With PBEsol, we obtain for Ca4Sb2S (space group I-42d) (-0.5% equibiaxial strain in (001)) a strain-induced change in total energy of 0.507 meV per atom and a mean biaxial stress (tension positive) of -0.533 GPa.

Calculations on AgNiPd6 (space group P4/mmm) (uniaxial ε_[001] = +1%, ε⊥ = 0) with MACE-MPA-0 (machine-learned potential) yield a strain-induced change in total energy of 0.805 meV per atom and an applied uniaxial stress (σ > 0 for tension) of 1.675 GPa.

With PBEsol, we obtain for BaSr3Zr4O12 (space group P-42m) (+1% biaxial strain in the (001) plane) a strain-induced change in total energy of 2.378 meV per atom and a mean biaxial stress (tension positive) of 2.805 GPa.

With PET-OMat-S (machine-learned potential), we obtain for AlCo7 (space group Fm-3m) (+1.5% equibiaxial strain in (001)) a strain-induced change in total energy of 2.498 meV per atom and a mean biaxial stress (tension positive) of 2.228 GPa.

Calculations on CoCa8 (space group Fm-3m) (uniaxial ε_[110] = +1.5%, ε⊥ = 0) with HSE12s yield a strain-induced change in total energy of 1.011 meV per atom and an applied uniaxial stress (σ > 0 for tension) of 0.522 GPa.

With PET-OMAD-S (machine-learned potential), we obtain for MoCr4Al (space group F-43m) (+1.5% uniaxial strain along [110]) a strain-induced change in total energy of 1.884 meV per atom and an applied uniaxial stress (σ > 0 for tension) of 3.294 GPa.

With PBEsol, we obtain for TiNiZn5 (space group P4/mmm) (+2.4% biaxial strain in the (001) plane, other dimensions held) (remark: doubtful) a strain-induced change in total energy of 10.40 meV per atom.

With PBEsol, we obtain for sodium hexafluorotantalate (space group Fm-3m) (under biaxial strain of +3% in the (111) plane, other dimensions fixed) a strain-induced change in total energy of 4.065 meV per atom and a mean biaxial stress (tension positive) of 1.151 GPa.

With vdW-DF-C09, we obtain for mercuric oxide (space group P3221) (-0.75% equibiaxial strain in (10-10)) a strain-induced change in total energy of 0.461 meV per atom and a mean biaxial stress (tension positive) of -0.668 GPa.

Calculations on ordered ScNbFeSi0.5Ge1.5 (space group Cm) (-0.75% equibiaxial strain in (100)) with PET-MAD-S 1.6 (machine-learned potential) yield a strain-induced change in total energy of 1.316 meV per atom and a mean biaxial stress (tension positive) of -1.801 GPa.

Calculations on Fe3UB2 (space group P6/mmm) (+4.5% equibiaxial strain in (0001)) with HSE06 yield a strain-induced change in total energy of 76.75 meV per atom and a mean biaxial stress (tension positive) of 24.46 GPa.

Calculations on VNb2TaN4 (space group Pmm2) (+3% equibiaxial strain in (001)) with r2SCAN yield a strain-induced change in total energy of 41.62 meV per atom and a mean biaxial stress (tension positive) of 20.92 GPa.

Calculations on W3Ta2C2N3 (space group Amm2) (-1.5% equibiaxial strain in (010)) with PET-MAD-S 1.6 (machine-learned potential) yield a strain-induced change in total energy of 10.68 meV per atom and a mean biaxial stress (tension positive) of -10.82 GPa.

With r2SCAN+rVV10, we obtain for TiZrThO6 (space group Cm) (ε_[100] = +0.8%, uniaxial) a strain-induced change in total energy of 0.441 meV per atom and an applied uniaxial stress (σ > 0 for tension) of 1.277 GPa.

With N12, we obtain for stannite-type ZnCu2GeTe4 (+0.5% equibiaxial strain in (110)) a strain-induced change in total energy of 0.265 meV per atom and a mean biaxial stress (tension positive) of 0.470 GPa.

With PET-MAD-S 1.6 (machine-learned potential), we obtain for Ca2SnO4 (space group Pbam) (+3% biaxial strain in the (010) plane, other dimensions held) a strain-induced change in total energy of 20.54 meV per atom and a mean biaxial stress (tension positive) of 7.804 GPa.

With PET-OMat-S (machine-learned potential), we obtain for ordered Hf1.5Ti0.5Pt3 (space group Amm2) (under biaxial strain of +1% in the (001) plane, other dimensions fixed) a strain-induced change in total energy of 4.422 meV per atom and a mean biaxial stress (tension positive) of 3.967 GPa.

Calculations on tungsten (space group Fd-3m) (+2.25% equibiaxial strain in (001)) with EAM (force field) yield a strain-induced change in total energy of 39.27 meV per atom and a mean biaxial stress (tension positive) of 14.23 GPa.

With PBEsol, we obtain for NbZnF6 (space group Fm-3m) (-1% equibiaxial strain in (001)) a strain-induced change in total energy of 2.735 meV per atom and a mean biaxial stress (tension positive) of -2.341 GPa.

With r2SCAN, we obtain for ordered Y3Sc0.5In0.5N4 (space group C2/m) (+2% equibiaxial strain in (001)) a strain-induced change in total energy of 12.41 meV per atom and a mean biaxial stress (tension positive) of 7.075 GPa.

Calculations on Hf3GeN (space group Cmcm) (+1.6% equibiaxial strain in (100)) with PET-MAD-S 1.6 (machine-learned potential) yield a strain-induced change in total energy of 8.301 meV per atom and a mean biaxial stress (tension positive) of 4.908 GPa.

With CHGNet 0.3.0 (machine-learned potential), we obtain for zinc-blende cobalt mononitride (-2% equibiaxial strain in (110)) a strain-induced change in total energy of 0.229 meV per atom and a mean biaxial stress (tension positive) of -0.638 GPa.

With MACE-MPA-0 (machine-learned potential), we obtain for Ru4Si3Ge (space group R3) (-1.2% uniaxial strain along [1-100]) a strain-induced change in total energy of 1.724 meV per atom and an applied uniaxial stress (σ > 0 for tension) of -3.467 GPa.

Calculations on cotunnite hafnium oxide (space group Pnma) (-3% equibiaxial strain in (001)) with r2SCAN yield a strain-induced change in total energy of 28.78 meV per atom and a mean biaxial stress (tension positive) of -16.16 GPa.